| formula | symmetry | case | theory | energy difference ΔE with respect to the Immm arrangement having 48% dissimilar-atom pairs [meV/atom] |
|---|---|---|---|---|
| Pb$_5$Sn$_2$Te$_7$ | Immm | Immm configuration, 29% heteroatomic pairs | GFN1-xTB (tight binding) | 15.69 |
| Nb$_7$C$_2$N$_5$ | Immm | Immm configuration, 29% heteroatomic pairs | MACE-MPA-0 (machine-learned potential) | 2.664 |